Ti-doped antipolar orthorhombic Pbca ZrO₂ with 25% of the cation sites occupied by Ti (unstressed, disorder represented by a single Zr₂₄Ti₈O₆₄ quasirandom cell) was studied in LDA (remark: not checked against measurements), where its shortest edge of the pseudocubic cell equals 4.901 Å, its middle edge of the pseudocubic cell equals 4.960 Å and its longest edge of the pseudocubic cell equals 5.137 Å.
monoclinic (P21/c) HfO2 with Gd on 3.12% of the cation sites and Ta on 3.12% of the cation sites (stress-free, one quasi-random Hf30GdTaO64 cell) was studied in PBEsol (remark: not checked against measurements), where its shortest edge of the pseudocubic cell equals 5.104 Å, its middle edge of the pseudocubic cell equals 5.185 Å and its longest edge of the pseudocubic cell equals 5.275 Å.
calcium-doped ZrO₂ in the polar Pca2_1 phase, Ca on 3.12% of cation sites with compensating V_O on 1.56% of O sites (coherent with the (111) plane of the polar phase at +2% biaxial strain, in its own most stable orientation, one SQS supercell (Zr₃₁CaO₆₃)) was studied in r2SCAN+rVV10 (remark: not checked against measurements), where its shortest edge of the pseudocubic cell equals 5.107 Å, its middle edge of the pseudocubic cell equals 5.132 Å and its longest edge of the pseudocubic cell equals 5.317 Å.
Within PBEsol, Er-doped monoclinic HfO₂ (P21/c) with Er on 6.25% of cation sites and charge-compensating vacancies on 1.56% of O sites (coherent with the (001) plane of the polar phase at 0% biaxial strain, in its own most stable orientation, one SQS supercell (Hf₃₀Er₂O₆₃)) (remark: not checked against measurements) is found to have a shortest edge of the pseudocubic cell of 5.032 Å, a middle edge of the pseudocubic cell of 5.240 Å and a longest edge of the pseudocubic cell of 5.287 Å.
non-polar orthorhombic (Pbcn) Hf0.5Zr0.5O2 (clamped to the polar phase's (001) plane at 0% biaxial strain, in its own lowest orientation, one quasi-random Hf16Zr16O64 cell) was studied in PBEsol (remark: not checked against measurements), where its shortest edge of the pseudocubic cell equals 5.034 Å, its middle edge of the pseudocubic cell equals 5.242 Å and its longest edge of the pseudocubic cell equals 5.615 Å.
Within LDA, Sc-doped monoclinic HfO₂ (P21/c) with Sc on 6.25% of cation sites and charge-compensating vacancies on 1.56% of O sites (coherent with the (001) plane of the polar phase at -1% biaxial strain, in its own most stable orientation, one SQS supercell (Hf₃₀Sc₂O₆₃)) (remark: not checked against measurements) is found to have a shortest edge of the pseudocubic cell of 4.927 Å, a middle edge of the pseudocubic cell of 5.123 Å and a longest edge of the pseudocubic cell of 5.255 Å.
Gd-doped monoclinic ZrO₂ (P21/c) with Gd on 6.25% of cation sites and charge-compensating vacancies on 1.56% of O sites (unstressed, disorder represented by a single Zr₃₀Gd₂O₆₃ quasirandom cell) was studied in r2SCAN (remark: not checked against measurements), where its shortest edge of the pseudocubic cell equals 5.193 Å, its middle edge of the pseudocubic cell equals 5.233 Å and its longest edge of the pseudocubic cell equals 5.361 Å.
Within LDA, monoclinic (P21/c) Hf0.5Zr0.5O2 with Ce on 12.5% of the cation sites (stress-free, one quasi-random Hf14Zr14Ce4O64 cell) is found to have a shortest edge of the pseudocubic cell of 5.132 Å, a middle edge of the pseudocubic cell of 5.196 Å and a longest edge of the pseudocubic cell of 5.279 Å.
Ce-doped antipolar orthorhombic Pbca ZrO₂ with 6.25% of the cation sites occupied by Ce (coherent with the (111) plane of the polar phase at -3% biaxial strain, in its own most stable orientation, one SQS supercell (Zr₃₀Ce₂O₆₄)) was studied in PBEsol (remark: not checked against measurements), where its shortest edge of the pseudocubic cell equals 5.008 Å, its middle edge of the pseudocubic cell equals 5.044 Å and its longest edge of the pseudocubic cell equals 5.203 Å.
Within r2SCAN+rVV10, monoclinic (P21/c) HfO2 with Al on 12.5% of the cation sites, Si on 6.25% of the cation sites and compensating vacancies on 3.12% of the O sites (stress-free, one quasi-random Hf26Al4Si2O62 cell) (remark: not checked against measurements) is found to have a shortest edge of the pseudocubic cell of 5.054 Å, a middle edge of the pseudocubic cell of 5.065 Å and a longest edge of the pseudocubic cell of 5.295 Å.
P42/nmc tetragonal ZrO₂, Sb on 12.5% of cation sites, compensating O vacancies on 3.12% of O sites (unstressed, disorder represented by a single Zr₂₈Sb₄O₆₂ quasirandom cell) was studied in PBEsol (remark: not checked against measurements; the tetragonal cell is distorted, and is tetragonal only on average), where its shortest edge of the pseudocubic cell equals 5.088 Å, its middle edge of the pseudocubic cell equals 5.118 Å and its longest edge of the pseudocubic cell equals 5.225 Å.
Within HSE06, tetragonal (P42/nmc) HfO2 with La on 6.25% of the cation sites, Al on 6.25% of the cation sites and compensating vacancies on 3.12% of the O sites (stress-free, one quasi-random Hf28La2Al2O62 cell) (remark: not checked against measurements; the tetragonal cell is distorted, and is tetragonal only on average) is found to have a shortest edge of the pseudocubic cell of 5.091 Å, a middle edge of the pseudocubic cell of 5.102 Å and a longest edge of the pseudocubic cell of 5.163 Å.